{"formula": "NaMoSi2O6", "sg": "C2/c, #15", "xc": "DFT-HSE06", "calculated bandgap energy [eV]": 3.97}
{"formula": "bismuth orthoniobate (BiNbO4)", "sg": "Pnc2, #30", "xc": "r²SCAN+U", "formation energy [eV per atom]": -2.37}
{"formula": "BaB2O3F2", "sg": "P31m, #157", "xc": "DFT-PBE", "theoretical density [g/cm³]": 4.50, "ΔE vs. competing phases [meV per atom]": 19, "cohesion energy [eV per atom]": 6.19}
{"formula": "GdMgAg2", "sg": "Fm-3m, #225", "xc": "DFT-PBE", "G [GPa]": 11, "Young's modulus (Y) [GPa]": 30}
{"formula": "TlCdBr3", "sg": "Pnma", "xc": "r²SCAN+rVV10", "Tl s-orbital contribution to the top of the valence band [%]": 29}
{"formula": "IrAsI", "sg": "P-3m1, #164", "xc": "r²SCAN+D4", "formation energy [eV per atom]": -0.23}
{"formula": "Tl2PbCl6", "sg": "P21/c, #14", "xc": "r²SCAN+rVV10", "calculated bandgap energy [eV]": 1.30}
{"formula": "Rb2CuFeF6", "sg": "I4/mmm, #139", "xc": "r²SCAN+U", "theoretical density [g/cm³]": 4.65, "ΔE vs. competing phases [meV per atom]": 25}
{"formula": "AuInO2", "sg": "P63/mmc, #194", "xc": "r²SCAN+rVV10", "net spin moment [μB per atom]": 0.00}
{"formula": "Ba3Hf2Ta2O12", "sg": "P-4m2", "xc": "PET-OMAD, Reuss's bound at 300 K (on a structure that the potential relaxed and DFT didn't)", "KR (300 K, MLIP) [GPa]": 173}
{"formula": "MnFe(CN)6", "sg": "Fm-3m, #225", "xc": "DFT-r2SCAN", "calculated bandgap energy [eV]": 0.71}
{"formula": "perovskite KNiF3", "sg": "Pm-3m", "xc": "DFT-r2SCAN", "calculated derivative of the energy gap with respect to ln V [eV]": -0.90, "pressure derivative of the band gap [meV per GPa]": 10.4, "calculated dE_g^dir/d ln V [eV]": -1.12, "increase in the magnetic moments when the cell volume grows by 1% [%]": 0.09}
{"formula": "Li2SiO3", "sg": "C2221", "xc": "DFT-r2SCAN", "ΔE vs. competing phases [meV per atom]": 34}
{"formula": "KNbW2Se6", "sg": "P-62m, #189", "xc": "r²SCAN+rVV10", "formation energy [eV per atom]": -0.89}
{"formula": "sodium azide (NaN3)", "sg": "C2/m, #12", "xc": "DFT-r2SCAN", "optical dielectric constant calculated with r2SCAN": 2.33, "measured": "NaN3 (R-3m): electronic permittivity 2.2"}
{"formula": "Li2TcBr6", "sg": "P-31m, #162", "xc": "r²SCAN+rVV10", "theoretical density [g/cm³]": 4.51, "ΔE vs. competing phases [meV per atom]": 51, "cohesion energy [eV per atom]": 3.12}